First-principles data

the reactant complex (RC) for the abstraction Al(C2H5)3(g) + H(g) → Al(CH3CH)(C2H5)2(g) + H2(g) (total electron spin 1/2) was studied in ωB97X-D3(BJ), where its C–H distance (bond broken in the reaction) equals 1.10 Å, its carbon-hydrogen bond order from Mayer analysis for the bond that the reaction breaks equals 0.93, its H–H distance (bond formed in the reaction) equals 2.87 Å and its MBO(H–H) for the bond made in the reaction equals 0.00.
the gas-phase abstraction Cu(P(CH3)3)(acac) + OH → Cu(P(CH2)(CH3)2)(acac) + H2O (acac: acetylacetonate) was studied in ωB97X-D3(BJ), where its internuclear separation of the reacting C–H bond in the first reactant equals 1.10 Å, its Mayer bond index for the C-H bond that reacts in the first reactant equals 0.94, its Hirshfeld partial charge on the Cu atom of the first reactant equals 0.29 e and its first-reactant Hirshfeld net charge on the reacting C equals -0.17 e.